Computed values

At the LDA level, AgInCl4 [C2/m] (remark: doubtful: it includes the strain energy of another functional's geometry) shows a formation energy of -1.02 eV per atom.
According to MACE-MPA-0 (machine-learned potential), 2H-WTe2 [#194] (remark: doubtful: it includes the strain energy of another functional's geometry) has a formation energy of -0.10 eV per atom. When WTe2 (Pmn21) is measured, the formation enthalpy is -38 kJ/mol (single crystal, 298.15 K, fluorine combustion calorimetry).